- NaScN2I2 in P4/mbm, S substituting for I, 25% S: PBEsol average DOS within approximately ±0.4 eV of the Fermi level 0.389 states/eV per atom
- Mo in #229, neutral O_i, 54-atom cell: PBEsol average DOS within approximately ±0.4 eV of the Fermi level 0.641 states/eV per atom
- Sc1 Zr1 in #156, W_Sc (site 2 of 5), 20% W: r2SCAN average DOS within approximately ±0.4 eV of the Fermi level 1.263 states/eV per atom
- Ga1 In3 Te4 in #2, Si_In (site 1 of 2), 1 in 12: PBEsol average DOS within approximately ±0.4 eV of the Fermi level 0.413 states/eV per atom
- SiSn in P3m1, Ge substituting for Si (next to 4 Si), 1 in 12: PBEsol average DOS within approximately ±0.4 eV of the Fermi level 0.170 states/eV per atom
- Al1 C2 W3 in #194: LDA average DOS within approximately ±0.4 eV of the Fermi level 0.626 states/eV per atom, modulus of rigidity (Hill average) 108.4 GPa, Hill-averaged Young's modulus 285.7 GPa, single-crystal elastic constant C11 398.4 GPa, single-crystal elastic constant C12 186.0 GPa, single-crystal elastic constant C13 192.8 GPa
- AuSn2 in Pbca: PBE (remark: doubtful: the average over energy may be far from the value at the Fermi level itself, and can even change the other way) average DOS within approximately ±0.4 eV of the Fermi level 0.333 states/eV per atom
- Al2 Bi1 P1 in #166, under -1.2% of biaxial strain in the (0001) plane: TPSS average DOS within approximately ±0.4 eV of the Fermi level 0.382 states/eV per atom